| crystal | symmetry | system | theory | remark | result |
|---|---|---|---|---|---|
| La2YLuO6 | P2_1/c | - | GGA-PBE | - | shortest O nearest-neighbour distance 2.197 Å; maximum first-shell bond length around oxygen 2.539 Å |
| Ni3HgO4 | Pm-3n | - | PET-OMat-S (machine-learned potential) | - | V/N 11.3 Å³/atom |
| AlB4N5 | R3m | -1% biaxial strain in the (10-10) plane | GFN1-xTB (tight binding) | doubtful | m_e* 2.30 m0 |
| Ag6AsPO8 | P23 | at 4 GPa | GGA-PBEsol | - | cell length a 5.969 Å; density 6.881 g/cm^3; mean nearest-neighbor separation 1.883 Å; shortest P nearest-neighbour distance 1.559 Å; maximum first-shell bond length around phosphorus 1.559 Å; relative change in volume ΔV/V_0 -3.713 % |